Calculated properties

Sn₃GeSe₄ (space group Pm3̄m, cubic) was studied in r2SCAN+rVV10 (remark: doubtful: the cell and its end members may not have kept one structure), where its energy of mixing from SnSe and GeSe in the Fm-3m structure equals 22.23 meV/atom.